First-principles data

At the r²SCAN level, dicobalt germanide (Co2Ge) (Pnma) shows a Co–Ge nearest-neighbor distance of 2.33 Å. According to r2SCAN+U, PbInNpBr6 (P-31c) has a formation enthalpy of -1.37 eV/atom. At the r²SCAN level, ordered Mg0.4Zn0.6 (Cmce) shows a real relative permittivity (n² − k²) at 633 nm of -28 and an imaginary part of the dielectric function at 633 nm of 33. According to r²SCAN, CaPtGa3 (Cmcm) has a hyperbolic spectral bandwidth Δ(ħω) of 0.00 eV and an average interband contribution to Im(ε) in the 800–2500 nm range of 38. According to r2SCAN+U, double perovskite La2FeCrO6 (P2_1/c) has a net magnetization of 0.20 μ_B/atom. According to r2SCAN+rVV10, SeOF (P1) has a hole DOS effective mass of 3.3 mₑ, an effective density of states for holes at room temperature of 1.5e+20 cm^-3 and a ΔE(VB1–VB2) of 1.09 eV. At the r²SCAN level, Sc5CSe4 (I4/m) shows an average Bader charge of Sc of 1.63 e, an average Bader charge of C of -2.33 e and an average Bader charge of Se of -1.45 e. At the r2SCAN+rVV10 level, BaRhGa (P4/nmm) shows a ρ × λ (worst axis) of 182 ×10⁻¹⁶ Ω m². At the r²SCAN level, Zr2MoSi2 (P4/mbm) shows a 4d-projected electron count per Zr site in the occupied bands of 3.1, a barycentre of the filled part of the Zr 4d band referenced to the Fermi energy of -2.49 eV, a 4d-projected electron count per Mo site in the occupied bands of 5.4, a barycentre of the filled part of the Mo 4d band referenced to the Fermi energy of -1.95 eV, a 3p-projected electron count per Si site in the occupied bands of 2.9 and a barycentre of the filled part of the Si 3p band referenced to the Fermi energy of -3.46 eV. At the r2SCAN+U level, Cs2NiPu3O12 (P-1) shows an EFG tensor eigenvalue Vzz for Cs of 0.91 ×10²¹ V/m², a quadrupole asymmetry parameter for cesium of 0.96, a Cs quadrupolar coupling magnitude of 0.075 MHz, a highest ν_NQR(Cs) of 0.015 MHz, an EFG tensor eigenvalue Vzz for Ni of -0.76 ×10²¹ V/m² and a quadrupole asymmetry parameter for nickel of 0.59. At the r²SCAN level, Sr3Pd7Si2 (R-3m) shows a Sr 4d partial density of states at the Fermi level per eV per Sr atom of 0.28, a Pd 4d partial density of states at the Fermi level per eV per Pd atom of 0.24 and a Si 3p partial density of states at the Fermi level per eV per Si atom of 0.52. According to r²SCAN, Sb3PoO9 (Cmcm) has a density of states effective mass for electrons of 3.2 mₑ, a conduction band effective density of states Nc at room temperature of 1.4e+20 cm^-3, an energy separation to the next conduction band of the same spin of 0.02 eV, a hole effective mass of 4.8 mₑ, a hole DOS effective mass of 4.6 mₑ and an effective density of states for holes at room temperature of 2.5e+20 cm^-3.